Computed values

InSbSTe$_{2}$, sheet, constrained to the BiSbSTe$_{2}$ lattice / LDA (remark: doubtful) / IP 5.95 eV
CuTe$_{2}$Br, sheet / GGA-PBEsol / IP 5.11 eV
indium monoselenide, sheet / GGA-PBEsol / IP 6.00 eV
ordered W$_{0.5}$Mo$_{0.5}$Se$_{2}$, sheet, isotropic in-plane strain of -1.2% / HSE06@PBE (remark: doubtful: the step to a band edge, which was taken from another method's bands, may not hold here) / IP 5.29 eV
Cd$_{2}$ZnCl$_{6}$, sheet, constrained to the Mg$_{2}$ZnCl$_{6}$ lattice / GGA-PBEsol / IP 7.73 eV
ordered HfS$_{0.25}$Se$_{1.75}$, sheet / HSE / IP 6.16 eV
Sb2S3, sheet / r²SCAN / IP 5.50 eV
phosphorus, sheet / PBE+D4 / IP 4.90 eV
molybdenum disulfide, sheet, uniaxial strain ε$_{yy}$ = +1%, y in-plane and ⊥ shortest lattice vector / HSE / IP 6.41 eV
tin diselenide, sheet, isotropic in-plane strain of +1.2% / GGA-PBE / IP 6.15 eV
AlPN$_{2}$, sheet, isotropic in-plane strain of +1.6% / HSE / IP 6.53 eV
gallium(II) sulfide, sheet, isotropic in-plane strain of -1.5% / GGA-PBEsol / IP 6.34 eV